We ran vdW-DF-C09 on W3Mo5N8 (P-3m1) and found that its DOS within ~0.4 eV of E_F is 0.380 states/eV per atom.
When ZrV3Si8 (C222) (lattice parameters set to ZrTi3Si8 values) is calculated with DFT-LDA, the DOS within ~0.4 eV of E_F is 0.470 states/eV per atom.
We ran GGA-PBEsol on HfZrTa2O8 (C222) (remark: doubtful) and found that its DOS within ~0.4 eV of E_F is 0.458 states/eV per atom.
When Mo12Pt2AgAl (P2/m) (-3% biaxial strain in the (010) plane, other dimensions held) is calculated with DFT-LDA, the DOS within ~0.4 eV of E_F is 0.769 states/eV per atom.
When Pb3P2As4Cl4 (P3m1) (external pressure of 2 GPa) is calculated with rSCAN (remark: doubtful), the DOS within ~0.4 eV of E_F is 0.152 states/eV per atom.
We ran r2SCAN+rVV10 on Ta2W2Se5Te3 (P3m1) (+1.5% (0001) biaxial strain) (remark: doubtful: the average over energy may be far from the value at the Fermi level itself, and can even change the other way) and found that its DOS within ~0.4 eV of E_F is 0.370 states/eV per atom.
We ran r2SCAN+D3(BJ) on Ga3AlB2P6 (P-6m2) and found that its DOS within ~0.4 eV of E_F is 0.311 states/eV per atom.
When Mo3ReS8 (Imm2) (+2% (001) biaxial strain) is calculated with PBE+D3(BJ) (remark: doubtful), the DOS within ~0.4 eV of E_F is 0.258 states/eV per atom.